Calculated properties

ωB97M-V/C-PCM//B3LYP-D4 run on hydrolysis of the Si-Si bond in SiH(SiH3)2-SiH3 (a cluster model of silicon) in aqueous solution, associative pathway in pure water, 6 extra explicit H2O (remark: this method missed its lab check) finished: Gibbs free energy of the reactant complex relative to the separated reactants at 25 °C = 29.7 kJ mol⁻¹, free energy of the adduct intermediate relative to the isolated reactants at 25 °C = 116.4 kJ mol⁻¹, ΔG(separated reactants → TS2) at 25 °C (H transfer with Si–Si bond breaking) = 149.9 kJ mol⁻¹, ΔG(separated reactants → product complex) at 25 °C = -27.9 kJ mol⁻¹
ωB97M-V/SMD//B3LYP-D4 run on the aqueous cleavage of the Si-O bond of Si(OH)F2-OH by H2PO4⁻, 3 further explicit waters, etchant at 1 mol/L, associative path (remark: this method missed its lab check) finished: Gibbs free energy of the reactant complex relative to the separated reactants at 25 °C = -10.3 kJ mol⁻¹, G(TS1) − G(separated reactants) for Si–O formation at 25 °C = 6.7 kJ mol⁻¹, free-energy difference at 25 °C (first intermediate, an adduct, minus separated reactants) = -6.1 kJ mol⁻¹, Gibbs free energy of the second transition state (H transfer) relative to the separated reactants at 25 °C = 20.5 kJ mol⁻¹, G_rel of intermediate 2 (adduct, 25 °C, reference: reactants at infinite separation) = 18.3 kJ mol⁻¹, G(TS3, Si-O breaking) − ΣG(isolated reactants) at 25 °C = 26.7 kJ mol⁻¹
r2SCAN-D4/SMD//B3LYP-D4 run on aqueous-phase rupture of the Ge–O linkage in Ge(OH)3-OSiH3, a cluster mimicking the oxide on SiGe, by the HF2⁻ anion, no added explicit water, 1 mol L⁻¹ etchant, associative reaction path (remark: this method missed its lab check; with so few waters the separated reactants lie too high, so the etchant seems too reactive) finished: Gibbs free energy of the reactant complex relative to the separated reactants at 25 °C = -10.9 kJ mol⁻¹, G(TS1) − G(separated reactants) for Ge–F formation at 25 °C = -4.5 kJ mol⁻¹, free energy of the adduct intermediate relative to the isolated reactants at 25 °C = -14.0 kJ mol⁻¹, free energy of the second transition state (Ge–O bond breaking and hydrogen transfer) with respect to the isolated reactants at 25 °C = 13.4 kJ mol⁻¹, ΔG(separated reactants → product complex) at 25 °C = -34.3 kJ mol⁻¹
ωB97M-V/SMD//B3LYP-D4 run on Si-Si cleavage reaction between F⁻(aq) and the SiH(SiH3)2-SiH3 cluster model of silicon, 2 additional explicit water molecules, 1 M etchant, associative mechanism (remark: this method missed its lab check) finished: Gibbs free energy of the reactant complex relative to the separated reactants at 25 °C = 24.6 kJ mol⁻¹, G(TS1) − G(separated reactants) for Si–F formation at 25 °C = 47.3 kJ mol⁻¹, free-energy difference at 25 °C (first intermediate, an adduct, minus separated reactants) = 40.4 kJ mol⁻¹, Gibbs free energy of TS2 (Si–Si bond cleavage) relative to the separated reactants at 25 °C = 94.4 kJ mol⁻¹, ΔG(IM2) relative to isolated reactants (bond cleaved, new group on central atom, T = 25 °C) = 79.9 kJ mol⁻¹, G(TS3) − ΣG(isolated reactants) for Si–O bond making with H transfer at 25 °C = 92.6 kJ mol⁻¹